* gallium nitride, complex of an O atom occupying a N lattice site and a Ge atom occupying a Ga lattice site (O_N–Ge_Ga), charge state 0: r²SCAN (remark: such values missed their lab check, which had only other elements) initial-state Ga 2p BE shift vs. the perfect crystal (avg. of 2 atoms, 2.2 Å from defect center) 0.12 eV, initial-state ΔBE(Ga 2p) vs. defect-free crystal (single atom at r = 2.3 Å from defect center) 0.07 eV, initial-state ΔBE(Ga 2p) vs. defect-free crystal (single atom at r = 3.1 Å from defect center) 0.11 eV, initial-state Ga 2p BE shift vs. the perfect crystal (avg. of 3 atoms, 4.2 Å from defect center) -0.04 eV